First-principles data

When CoNi3Ga4Ge4 in I-42m (-2.4% uniaxial strain along [110]) is calculated with r²SCAN, the average lateral strain is 0.619 %.

When MgZn4SSe4 in I-4m2 (+1% uniaxial strain along [001]) is calculated with HSE06, the average lateral strain is -0.370 %.

We ran r²SCAN on ScRhAu₂ in P4/mmm, no. 123 (under uniaxial strain of +1.5% in the [110] direction) and found that its average lateral strain is -0.587 %.

When TiMo₃Se₂Te₆ in P3m1, no. 156 (under uniaxial strain of +2% in the [11̄00] direction) is calculated with r²SCAN+rVV10, the average lateral strain is -0.444 %.

We ran r²SCAN+D3(BJ) on GeSiC₂ in P6̄m2, no. 187 (under uniaxial strain of +1.5% in the [11̄00] direction) and found that its average lateral strain is -0.229 %.

We ran r²SCAN on silver aluminum telluride (AgAlTe₂) in I4̄2d, no. 122 (under uniaxial strain of +1.6% in the [110] direction) and found that its average lateral strain is -0.542 %.

When magnesium carbonate (MgCO₃) in P321, no. 150 (under uniaxial strain of -2% in the [0001] direction) is calculated with r²SCAN, the average lateral strain is 0.358 %.

We ran r²SCAN on Ga₂AsSb in P3m1, no. 156 (under uniaxial strain of -1.2% in the [112̄0] direction) and found that its average lateral strain is 0.298 %.

When GdIr2Ga2 in I4/mmm (+2% uniaxial strain along [001]) is calculated with PBEsol, the average lateral strain is -0.739 %.

When chalcopyrite cadmium germanium phosphide in I4̄2d, no. 122 (under uniaxial strain of -1.5% in the [001] direction) is calculated with HSE06, the average lateral strain is 0.527 %.

We ran r²SCAN on lithium niobite (LiNbO₂) in P6₃/mmc, no. 194 (under uniaxial strain of +3% in the [112̄0] direction) and found that its average lateral strain is -0.540 %.

When 3R-cuprous aluminate (under uniaxial strain of -0.8% in the [112̄0] direction) is calculated with r²SCAN, the average lateral strain is 0.136 %.

We ran r²SCAN on Hf₂TiMnAl₃ in P6mm, no. 183 (under uniaxial strain of -2% in the [112̄0] direction) (remark: doubtful) and found that its average lateral strain is 0.414 %.

We ran HSE06 on Zn₅S₂SeTe₂ in R3m, no. 160 (under uniaxial strain of +0.5% in the [11̄00] direction) and found that its average lateral strain is -0.137 %.

We ran HSE06 on MgHg2Zn3Te6 in P3m1 (-1.2% uniaxial strain along [0001]) and found that its average lateral strain is 0.315 %.

We ran r²SCAN on ilmenite-type magnesium metagermanate in R3̄, no. 148 (under uniaxial strain of +0.5% in the [0001] direction) and found that its average lateral strain is -0.083 %.

When PdFeOTe in P4/nmm, no. 129 (under uniaxial strain of -1.5% in the [110] direction) is calculated with PBEsol, the average lateral strain is 0.441 %.

When TeAsCl in P63mc (+2.4% uniaxial strain along [1-100]) is calculated with HSE06+D3, the average lateral strain is -0.566 %.

When Cu2ZnSnSe4 in I-42m (-0.8% uniaxial strain along [110]) is calculated with PBEsol, the average lateral strain is 0.262 %.

When Ga₂AlN₃ in P3m1, no. 156 (under uniaxial strain of +3% in the [0001] direction) is calculated with r²SCAN, the average lateral strain is -0.450 %.

When CuPN₂ in I4̄2d, no. 122 (under uniaxial strain of -2.4% in the [001] direction) is calculated with r²SCAN, the average lateral strain is 0.956 %.

When hexagonal close-packed ruthenium (under uniaxial strain of -1.5% in the [0001] direction) is calculated with r²SCAN, the average lateral strain is 0.389 %.

We ran r²SCAN on SrMg₂P₂ in P3̄m1, no. 164 (under uniaxial strain of +0.8% in the [0001] direction) and found that its average lateral strain is -0.145 %.

We ran r²SCAN on HfZrN₂O in I4mm, no. 107 (under uniaxial strain of +0.5% in the [110] direction) and found that its average lateral strain is -0.103 %.